Simulation summary

monoclinic P21/c Hf₀.₅Zr₀.₅O₂ with 3.12% cation-site Sr doping and 1.56% of O sites vacant for charge compensation, ε_xx = ε_yy = -1% referred to the polar phase's (111) plane, this phase's own lowest-energy orientation, one SQS realization, Zr₁₆Hf₁₅SrO₆₃ by PBEsol (remark: not checked against measurements; the monoclinic phase is strongly distorted) → orientationally averaged static dielectric constant, clamped cell 24.9, static permittivity normal to the film at fixed strain, with its long axis at about 55° to the film's normal, its twofold axis at about 55° to the film's normal and the normal within its acute angle 23.3, average ion-clamped dielectric constant ε_∞ 5.07, lowest principal static dielectric constant at constant strain 17.5, intermediate principal component of the static permittivity tensor (clamped) 23.8, largest principal static dielectric constant at fixed strain 33.3
ferroelectric Pca21-phase Hf₀.₅Zr₀.₅O₂ with uncompensated V_O (3.12% of O sites), (111) film, equibiaxial strain -2%, one SQS realization, cell contents Hf₁₆Zr₁₆O₆₂ by LDA (remark: not checked against measurements) → orientationally averaged static dielectric constant, clamped cell 21.8, ε_zz^S (static, z along the film normal) 22.8, average ion-clamped dielectric constant ε_∞ 5.85, κ along the long axis a (static, fixed strain) 19.5, b-axis static k value at fixed strain 23.4, κ along the polar axis c (static, fixed strain) 22.5
charge-compensated Ca-doped tetragonal ZrO₂ (P42/nmc) with Ca on 3.12% of cation sites and vacancies on 1.56% of O sites, ε_xx = ε_yy = -3% referred to the polar phase's (001) plane, this phase's own lowest-energy orientation, one SQS realization, Zr₃₁CaO₆₃ by r2SCAN (remark: the same calculation in r2SCAN+rVV10 missed its lab check) → orientationally averaged static dielectric constant, clamped cell 41.5, static ε_r normal to the film (constant strain, C_4 axis along the film normal) 18.9, lowest principal static dielectric constant at constant strain 18.9, intermediate principal component of the static permittivity tensor (clamped) 46.4, largest principal static dielectric constant at fixed strain 59.1
polar orthorhombic (Pca21) Hf₀.₅Zr₀.₅O₂ with La on 6.25% of the cation sites and compensating vacancies on 1.56% of the O sites, (001) film, equibiaxial strain -3%, one SQS realization, cell contents Hf₁₅Zr₁₅La₂O₆₃ by LDA (remark: not checked against measurements) → orientationally averaged static dielectric constant, clamped cell 22.8, ε_zz^S (static, z along the film normal) 25.9, average ion-clamped dielectric constant ε_∞ 5.34, κ along the long axis a (static, fixed strain) 19.5, b-axis static k value at fixed strain 23.1, κ along the polar axis c (static, fixed strain) 25.9
rutile TiO₂/SiO₂ (101) superlattice, 1 and 3 cation planes in turn, stress-free, space group P21, the ideal rutile cell's axes, single domain at 0 K and fixed strain by PBEsol (remark: the same calculation in r2SCAN+rVV10 missed its lab check; functionals disagree on how polar it is; the cell is polar, so this may be a frozen ferroelectric's response; undoped rutile TiO2 comes out much too soft) → isotropic average of the static dielectric tensor 35.5, static permittivity ε_⊥ perpendicular to the layers 16.7, static ε_r (E ∥ a) 41.9, static dielectric constant along b 46.6, ε_c(0) 17.9
polar orthorhombic (Pca21) Hf0.5Zr0.5O2 with Sr on 6.25% of the cation sites and compensating vacancies on 3.12% of the O sites, stress-free, one quasi-random Hf15Zr15Sr2O62 cell by HSE06 → orientationally averaged static dielectric constant, clamped cell 23.4, κ along the long axis a (static, fixed strain) 21.3, b-axis static k value at fixed strain 23.4, κ along the polar axis c (static, fixed strain) 25.5
monoclinic (P21/c) ZrO2 with Y on 6.25% of the cation sites, Ti on 3.12% of the cation sites and compensating vacancies on 1.56% of the O sites, stress-free, one quasi-random Zr29Y2TiO63 cell by HSE06 → orientationally averaged static dielectric constant, clamped cell 19.3, lowest principal static dielectric constant at constant strain 17.0, intermediate principal component of the static permittivity tensor (clamped) 19.8, largest principal static dielectric constant at fixed strain 21.2
monoclinic P21/c HfO₂ with 6.25% cation-site Er doping and 1.56% of O sites vacant for charge compensation, ε_xx = ε_yy = 0% referred to the polar phase's (111) plane, this phase's own lowest-energy orientation, one SQS realization, Hf₃₀Er₂O₆₃ by LDA (remark: not checked against measurements; the monoclinic phase is strongly distorted) → orientationally averaged static dielectric constant, clamped cell 22.9, static permittivity normal to the film at fixed strain, with its long axis at about 55° to the film's normal, its twofold axis at about 55° to the film's normal and the normal within its acute angle 21.2, average ion-clamped dielectric constant ε_∞ 4.92, lowest principal static dielectric constant at constant strain 16.3, intermediate principal component of the static permittivity tensor (clamped) 21.7, largest principal static dielectric constant at fixed strain 30.5
polar orthorhombic (Pca21) Hf0.5Zr0.5O2 with Gd on 3.12% of the cation sites and Ta on 3.12% of the cation sites, stress-free, one quasi-random Hf15Zr15GdTaO64 cell by PBEsol → orientationally averaged static dielectric constant, clamped cell 24.6, κ along the long axis a (static, fixed strain) 21.6, b-axis static k value at fixed strain 27.2, κ along the polar axis c (static, fixed strain) 25.0
charge-compensated Y-doped tetragonal Hf₀.₅Zr₀.₅O₂ (P42/nmc) with Y on 6.25% of cation sites and vacancies on 1.56% of O sites, ε_xx = ε_yy = +2% referred to the polar phase's (001) plane, this phase's own lowest-energy orientation, one SQS realization, Hf₁₅Zr₁₅Y₂O₆₃ by r2SCAN (remark: the same calculation in r2SCAN+rVV10 missed its lab check; the tetragonal cell is distorted, and is tetragonal only on average) → orientationally averaged static dielectric constant, clamped cell 18.0, clamped out-of-plane static dielectric constant with the c axis lying in the film plane 19.8, lowest principal static dielectric constant at constant strain 14.1, intermediate principal component of the static permittivity tensor (clamped) 19.3, largest principal static dielectric constant at fixed strain 20.5
tetragonal (P42/nmc) ZrO2 with Mg on 3.12% of the cation sites and compensating vacancies on 1.56% of the O sites, clamped to the polar phase's (111) plane at +2% biaxial strain, in its own lowest orientation, one quasi-random Zr31MgO63 cell by r2SCAN (remark: the same calculation in r2SCAN+rVV10 missed its lab check; the tetragonal cell is distorted, and is tetragonal only on average) → orientationally averaged static dielectric constant, clamped cell 39.1, static permittivity normal to the film at fixed strain, with its fourfold axis at about 55° to the film's normal 29.5, lowest principal static dielectric constant at constant strain 19.9, intermediate principal component of the static permittivity tensor (clamped) 38.3, largest principal static dielectric constant at fixed strain 59.2
charge-compensated Ba-doped tetragonal HfO₂ (P42/nmc) with Ba on 3.12% of cation sites and vacancies on 1.56% of O sites, ε_xx = ε_yy = -1% referred to the polar phase's (111) plane, this phase's own lowest-energy orientation, one SQS realization, Hf₃₁BaO₆₃ by r²SCAN+rVV10 (remark: this method missed its lab check; the tetragonal cell is distorted, and is tetragonal only on average) → orientationally averaged static dielectric constant, clamped cell 29.3, static permittivity normal to the film at fixed strain, with its fourfold axis at about 55° to the film's normal 32.8, lowest principal static dielectric constant at constant strain 24.5, intermediate principal component of the static permittivity tensor (clamped) 29.5, largest principal static dielectric constant at fixed strain 33.8
monoclinic (P21/c) ZrO2 with Dy on 18.8% of the cation sites and compensating vacancies on 4.69% of the O sites, stress-free, one quasi-random Zr26Dy6O61 cell by HSE06 → orientationally averaged static dielectric constant, clamped cell 18.7, lowest principal static dielectric constant at constant strain 16.6, intermediate principal component of the static permittivity tensor (clamped) 19.1, largest principal static dielectric constant at fixed strain 20.2
rutile-structured TiO₂ with Ti-site Sn substitution (1 in 8 f.u.), coherent (110) epilayer on SnO₂, Cm symmetry, axes referred to the ideal rutile cell, a ≤ b, monodomain, constant-strain response at 0 K by r²SCAN+rVV10 with PBEsol's Born charges and ε∞ (remark: this method missed its lab check; the cell is polar, so this may be a frozen ferroelectric's response; undoped rutile TiO2 comes out much too soft) → isotropic average of the static dielectric tensor 68.9, out-of-plane static dielectric constant 74.9, static ε_r (E ∥ a) 62.8, static dielectric constant along b 62.8, ε_c(0) 81.1
tetragonal (P42/nmc) ZrO2 with Mg on 3.12% of the cation sites and W on 3.12% of the cation sites, stress-free, one quasi-random Zr30MgWO64 cell by LDA (remark: the same calculation in r2SCAN+rVV10 missed its lab check) → orientationally averaged static dielectric constant, clamped cell 45.2, lowest principal static dielectric constant at constant strain 22.7, intermediate principal component of the static permittivity tensor (clamped) 53.1, largest principal static dielectric constant at fixed strain 59.7
monoclinic P21/c ZrO₂ with 12.5% cation-site Ga doping and 3.12% of O sites vacant for charge compensation, ε_xx = ε_yy = +2% referred to the polar phase's (111) plane, this phase's own lowest-energy orientation, one SQS realization, Zr₂₈Ga₄O₆₂ by PBEsol (remark: not checked against measurements) → orientationally averaged static dielectric constant, clamped cell 21.9, static relative permittivity perpendicular to the film plane, strain held fixed, long axis inclined about 55° and twofold axis about 55° to the normal, the normal within the obtuse monoclinic angle 22.8, average ion-clamped dielectric constant ε_∞ 5.32, lowest principal static dielectric constant at constant strain 19.2, intermediate principal component of the static permittivity tensor (clamped) 22.7, largest principal static dielectric constant at fixed strain 23.7
tetragonal (P42/nmc) HfO2 with Al on 12.5% of the cation sites and compensating vacancies on 3.12% of the O sites, clamped to the polar phase's (111) plane at 0% biaxial strain, in its own lowest orientation, one quasi-random Hf28Al4O62 cell by LDA (remark: the same calculation in r2SCAN+rVV10 missed its lab check; the tetragonal cell is distorted, and is tetragonal only on average) → orientationally averaged static dielectric constant, clamped cell 23.2, static permittivity normal to the film at fixed strain, with its fourfold axis at about 55° to the film's normal 23.4, lowest principal static dielectric constant at constant strain 18.5, intermediate principal component of the static permittivity tensor (clamped) 23.9, largest principal static dielectric constant at fixed strain 27.1
charge-compensated Ba-doped tetragonal ZrO₂ (P42/nmc) with Ba on 3.12% of cation sites and vacancies on 1.56% of O sites, ε_xx = ε_yy = -2% referred to the polar phase's (001) plane, this phase's own lowest-energy orientation, one SQS realization, Zr₃₁BaO₆₃ by LDA (remark: the same calculation in r2SCAN+rVV10 missed its lab check) → orientationally averaged static dielectric constant, clamped cell 43.2, static ε_r normal to the film (constant strain, C_4 axis along the film normal) 22.7, lowest principal static dielectric constant at constant strain 22.7, intermediate principal component of the static permittivity tensor (clamped) 49.6, largest principal static dielectric constant at fixed strain 57.3
polar orthorhombic HfO₂ (space group Pca2₁), (111) epitaxial film, in-plane biaxial strain -2% by LDA (remark: not checked against measurements) → orientationally averaged static dielectric constant, clamped cell 20.1, ε_zz^S (static, z along the film normal) 21.4, average ion-clamped dielectric constant ε_∞ 5.17, κ along the long axis a (static, fixed strain) 18.1, b-axis static k value at fixed strain 22.0, κ along the polar axis c (static, fixed strain) 20.3
polar orthorhombic (Pca21) Hf₀.₇₅Zr₀.₂₅O₂ with Al on 12.5% of the cation sites and compensating vacancies on 3.12% of the O sites, σ = 0, single SQS configuration, Hf₂₁Zr₇Al₄O₆₂ by LDA → orientationally averaged static dielectric constant, clamped cell 24.1, κ along the long axis a (static, fixed strain) 19.3, b-axis static k value at fixed strain 24.6, κ along the polar axis c (static, fixed strain) 28.6
rutile-structured TiO₂ with Al-for-Ti and F-for-O substitutions (1 and 1, respectively, per 8-f.u. supercell), lowest-energy configuration found, (110) film coherently strained to RuO₂, space group Cm, ideal rutile axes with a ≤ b, single domain at 0 K and constant strain by LDA (remark: the same calculation in r2SCAN+rVV10 missed its lab check; the cell is polar, so this may be a frozen ferroelectric's response; undoped rutile TiO2 comes out much too soft) → isotropic average of the static dielectric tensor 126, out-of-plane static dielectric constant 145, static ε_r (E ∥ a) 111, static dielectric constant along b 111, ε_c(0) 157
polar orthorhombic (Pca21) ZrO₂ with Sm on 18.8% of the cation sites and compensating vacancies on 4.69% of the O sites, σ = 0, single SQS configuration, Zr₂₆Sm₆O₆₁ by r2SCAN (remark: the polar phase is strongly distorted; linear only in small fields) → orientationally averaged static dielectric constant, clamped cell 30.9, κ along the long axis a (static, fixed strain) 23.3, b-axis static k value at fixed strain 29.5, κ along the polar axis c (static, fixed strain) 40.1
Zr-doped polar orthorhombic HfO₂ (Pca2₁) with Zr on 25% of cation sites, σ = 0, single SQS configuration, Hf₂₄Zr₈O₆₄ by LDA → orientationally averaged static dielectric constant, clamped cell 21.9, κ along the long axis a (static, fixed strain) 19.5, b-axis static k value at fixed strain 24.3, κ along the polar axis c (static, fixed strain) 21.9
polar Pca2₁ phase of HfO₂ with 6.25 cat.% La and F on 3.12% of anion sites, σ = 0, single SQS configuration, Hf₃₀La₂O₆₂F₂ by r²SCAN+rVV10 → orientationally averaged static dielectric constant, clamped cell 21.7, κ along the long axis a (static, fixed strain) 19.0, b-axis static k value at fixed strain 23.3, κ along the polar axis c (static, fixed strain) 22.6
polar orthorhombic (Pca21) HfO2 with Mg on 3.12% of the cation sites and compensating vacancies on 1.56% of the O sites, (111) film at -3% biaxial strain, one quasi-random Hf31MgO63 cell by r²SCAN+rVV10 (remark: not checked against measurements) → orientationally averaged static dielectric constant, clamped cell 19.8, ε_zz^S (static, z along the film normal) 21.8, average ion-clamped dielectric constant ε_∞ 4.68, κ along the long axis a (static, fixed strain) 17.3, b-axis static k value at fixed strain 20.4, κ along the polar axis c (static, fixed strain) 21.7
perovskite-type SrTiO₃/LaScO₃ superlattice with (110) interfaces, 1 and 1 cation planes in turn, stress-free, space group P21, pseudocubic axes a ≤ b, single domain at 0 K and fixed strain by LDA (remark: the same calculation in r2SCAN+rVV10 missed its lab check; the cell is polar, so this may be a frozen ferroelectric's response; omits the quantum motion that keeps real SrTiO3 non-polar) → isotropic average of the static dielectric tensor 47.3, static permittivity ε_⊥ perpendicular to the layers 52.2, static ε_r (E ∥ a) 40.8, static dielectric constant along b 43.1, ε_c(0) 58.0
C-doped polar orthorhombic Hf₀.₅Zr₀.₅O₂ (Pca2₁) with C on 6.25% of cation sites, σ = 0, single SQS configuration, Hf₁₅Zr₁₅C₂O₆₄ by r2SCAN → orientationally averaged static dielectric constant, clamped cell 22.2, κ along the long axis a (static, fixed strain) 19.9, b-axis static k value at fixed strain 22.6, κ along the polar axis c (static, fixed strain) 24.2
monoclinic (P21/c) HfO2 with Gd on 6.25% of the cation sites and compensating vacancies on 1.56% of the O sites, clamped to the polar phase's (111) plane at +1% biaxial strain, in its own lowest orientation, one quasi-random Hf30Gd2O63 cell by LDA (remark: not checked against measurements; the monoclinic phase is strongly distorted) → orientationally averaged static dielectric constant, clamped cell 27.8, static permittivity normal to the film at fixed strain, with its long axis at about 55° to the film's normal, its twofold axis at about 55° to the film's normal and the normal within its acute angle 24.2, average ion-clamped dielectric constant ε_∞ 4.92, lowest principal static dielectric constant at constant strain 17.3, intermediate principal component of the static permittivity tensor (clamped) 24.0, largest principal static dielectric constant at fixed strain 42.1
rock-salt MgO with 2 Be for Mg in 16 formula units, one quasi-random cell, (111) film at +2% biaxial strain, space group P1, pseudocubic axes a ≤ b ≤ c, single domain at 0 K and fixed strain by LDA (remark: the same calculation in r2SCAN+rVV10 missed its lab check; r2SCAN+rVV10 misses the rise in permittivity seen in real (Be,Mg)O films) → isotropic average of the static dielectric tensor 10.3, out-of-plane static dielectric constant 10.1, static ε_r (E ∥ a) 10.0, static dielectric constant along b 10.1, ε_c(0) 10.9
tetragonal (P42/nmc) ZrO2 with uncompensated vacancies on 3.12% of the O sites, clamped to the polar phase's (001) plane at -2% biaxial strain, in its own lowest orientation, Zr32O62 cell by r2SCAN (remark: the same calculation in r2SCAN+rVV10 missed its lab check) → orientationally averaged static dielectric constant, clamped cell 43.0, clamped out-of-plane static dielectric constant with the c axis lying in the film plane 59.7, lowest principal static dielectric constant at constant strain 18.5, intermediate principal component of the static permittivity tensor (clamped) 50.7, largest principal static dielectric constant at fixed strain 59.9
tetragonal (P42/nmc) HfO2 with Sc on 6.25% of the cation sites, compensating vacancies on 1.56% of the O sites and uncompensated vacancies on 1.56% of the O sites, stress-free, one quasi-random Hf30Sc2O62 cell by PBEsol (remark: the same calculation in r2SCAN+rVV10 missed its lab check; the tetragonal cell is distorted, and is tetragonal only on average) → orientationally averaged static dielectric constant, clamped cell 30.2, lowest principal static dielectric constant at constant strain 21.5, intermediate principal component of the static permittivity tensor (clamped) 30.9, largest principal static dielectric constant at fixed strain 38.2
Mo-doped t-ZrO₂ (P42/nmc) with 12.5% of cation sites substituted and 6.25% of cation sites vacant for charge compensation, σ = 0, single SQS configuration, Zr₂₆Mo₄O₆₄ by LDA (remark: the same calculation in r2SCAN+rVV10 missed its lab check; the tetragonal cell is distorted, and is tetragonal only on average) → orientationally averaged static dielectric constant, clamped cell 34.8, lowest principal static dielectric constant at constant strain 28.3, intermediate principal component of the static permittivity tensor (clamped) 36.6, largest principal static dielectric constant at fixed strain 39.4